Simulation summary

| Crystal | Symmetry | Functional | Result |
|---|---|---|---|
| Ti4NiPt3Ge4 | P-43m | PET-OMAD-S (machine-learned potential) | polycrystalline shear modulus in the Voigt-Reuss-Hill approximation 67.35 GPa; aggregate Young's modulus Y (VRH) 176.6 GPa; Γ-point frequency of the computational cell's topmost phonon branch 299.8 1/cm; excess enthalpy over a mechanical mixture of F4̄3m TiPtGe and F4̄3m TiNiGe 11.89 meV atom⁻¹; ν_H 0.311; aggregate compressional wave velocity V_P 5.122 km/s |
| Sc₃Sb₂ | R3̄m | PET-OMAD-S (machine-learned potential) | polycrystalline shear modulus in the Voigt-Reuss-Hill approximation 33.88 GPa; aggregate Young's modulus Y (VRH) 84.03 GPa; elastic stiffness c11 88.99 GPa; elastic stiffness c12 28.26 GPa; elastic stiffness c13 36.74 GPa; elastic stiffness c33 107.3 GPa |